DFT results

r2SCAN+rVV10 with HSE06 band edges run on ZnCuAgSiTe4 in I-4, No. 82, Zn antisite on the Cu site, in the growth limit that most favours this defect (remark: further charges may be stable) finished: E_form (EF at midgap) = 0.61 eV
r2SCAN with HSE06 band edges run on Ba2LaNbO6 in C2/m, Tb on La's site, in the growth that favours it most (remark: further charges may be stable) finished: E_form (EF at midgap) = 0.13 eV
r2SCAN with HSE06 band edges run on stannite-type SnCdCu2S4, vacancy on the S sublattice, in the growth limit that most favours this defect (remark: further charges may be stable) finished: E_form (EF at midgap) = 0.90 eV
r2SCAN with HSE06 band edges run on chalcopyrite ZnSiP2 in I-42d, No. 122, C on the P site, in the growth limit that most favours this defect finished: E_form (EF at midgap) = 1.58 eV